Computed values

| crystal | system | theory | remark | result |
|---|---|---|---|---|
| thermal ALD of ZrSi2 on Si-terminated ZrSi2(021) (axes c < a < b) from Zr(N(CH3)2)3Cp, then Si2Cl6, then H2 | doses: 10 Pa for 2 s then 100 Pa for 10 s then 100 Pa for 10 s, with 5 s purges | a mean-field microkinetic model on optB88-vdW//rev-vdW-DF2 (worse than guessing on published processes) | this model missed its lab check; the model has no sink for the precursor's carbon, so any that stays limits growth; no growth of ZrSi2, with solid ZrN favoured; that may be false, as this functional puts deposition too far uphill | net Si growth per cycle (100 °C) 0.00 atoms/nm²; net Zr growth per cycle (100 °C) 0.00 atoms/nm²; net Si growth per cycle (200 °C) 0.0084 atoms/nm²; net Zr growth per cycle (200 °C) 0.00 atoms/nm² |
| thermal ALD of Ti5Si3 on Si/Ti-terminated Ti5Si3(0001) from TiCpCl3, then SiH3N(CH3)2 | doses: 10 Pa for 2 s then 100 Pa for 10 s, with 5 s purges | a mean-field microkinetic model on RPBE//rev-vdW-DF2 (worse than guessing on published processes) | this model missed its lab check; the model has no sink for the precursor's carbon, so any that stays limits growth; no growth of Ti5Si3; that may be false, as this functional puts deposition too far uphill | net Si growth per cycle (200 °C) 0.022 atoms/nm²; net Ti growth per cycle (200 °C) 0.019 atoms/nm²; net Si growth per cycle (300 °C) 0.00 atoms/nm²; net Ti growth per cycle (300 °C) 0.00 atoms/nm² |
| thermal ALD of TiSi2 by sequential TiI4 and then SiH2Cl2 exposures on Si/Ti-terminated C54-type TiSi2(131) (axes ordered a < b < c) | doses: 10 Pa for 2 s then 100 Pa for 10 s, with 5 s purges | a mean-field microkinetic model on RPBE//rev-vdW-DF2 (worse than guessing on published processes) | this model missed its lab check; some by-products' volatility is assumed; saturation is unsure, as dense layers rebuild the surface; self-limited growth | net Si growth per cycle (300 °C) 2.5 atoms/nm²; net Ti growth per cycle (300 °C) 1.2 atoms/nm² |